First-principles data

formula & symmetry & case & functional & volume [Å³ per atom] \\
\hline
SrAg2S2 & I4_1/amd, #141 & +0.75% uniaxial strain along [100] & SevenNet-0 (machine-learned potential) & 24.7 \\